dangling bond on a germanium atom with two Ge and one O nearest neighbors, in the vicinity of the GeO<sub>2</sub>/Ge(001) interface, 0.9 Å into the Ge from interface 1, total charge 0, reaction: among the atoms of Ge-H + HCl, a step that breaks Ge-H and O-H and forms Ge-Cl and H-H by r2SCAN+rVV10 (remark: one path at one site in one model; the products have a lower arrangement; not checked against measurements) -> E<sub>FS</sub> relative to isolated neutral passivated site + HCl(g) 0.97 eV